| compound | case | theory | remark | initial-state O 1s core-level binding energy shift relative to the O average in the defect-free film [eV] | change in the atom's initial-state O 1s binding energy on introducing the defect [eV] |
|---|---|---|---|---|---|
| amorphous InGaZnO4 | O atom (bonded to 2 In, 1 Ga and 1 Zn; 3.07 Å from the defect) at an O vacancy holding two H (charge +2; as one H on metal and a hydroxyl; the missing O was bonded to 1 Ga and 3 Zn; nearest metals Zn at 1.8 Å, Zn at 1.9 Å, Zn at 2.7 Å, Ga at 3.1 Å and In at 3.4 Å) | r2SCAN meta-GGA | not checked against measurements; a learned potential made the glass; without the cell's charged background, about 0.2 eV higher per unit of positive charge; with the core hole its sign may differ | 0.46 | 0.08 |